First-principles data

[r2SCAN] diamond cubic silicon (Fd-3m), substitutional molybdenum (Mo_Si), overall spin moment 2 μB when the defect charge is 0, 1 μB when it is -1 (remark: one charge would lose its carrier to a band): mass-weighted lattice relaxation ΔQ between the 0 and -1 charge states = 0.59 amu^½ Å, max. atomic displacement, 0/-1 = 0.04 Å